Simulation summary

crystal, space group, theory, result
CaB12C2, "Imma, No. 74", r2SCAN + spin-orbit coupling, valence spin splitting 0.00 meV; valence spin splitting coefficient α 0.00 eV Å; conduction spin splitting 0.00 meV; conduction spin splitting coefficient α 0.00 eV Å
Bi2MnSe4, "Fd-3m, No. 227", DFT-HSE06, calculated least direct gap 2.24 eV; calculated band gap with spin-orbit coupling 1.37 eV
SrScAu2, Fm-3m, DFT-r2SCAN, mean Bader charge (Sr) 1.33 e; mean Bader charge (Sc) 1.57 e; mean Bader charge (Au) -1.45 e
ThSb, Pm-3m, r2SCAN+rVV10, elastic constant (C11) 160 GPa; elastic constant (C12) 47.2 GPa; elastic constant (C44) 34.1 GPa